[detailed balance with unit sticking on r²SCAN+rVV10//rev-vdW-DF2] MoO2Cl2 adsorbed on Mo(111) (remark: the same calculation in rev-vdW-DF2 missed its lab check on binding energies; some starts fell apart, so it may be short-lived): log10(k_d/s⁻¹) for desorption at 200 °C = -53.4, log10(k_d/s⁻¹) for desorption at 300 °C = -40.9, log10(k_d/s⁻¹) for desorption at 400 °C = -32.1